First-principles data

According to MS-PBEl, Ni₃Ge [P6₃/mmc] has a density of electronic states g(E) within roughly 0.2 eV on either side of the Fermi level of 0.725 states/eV per atom.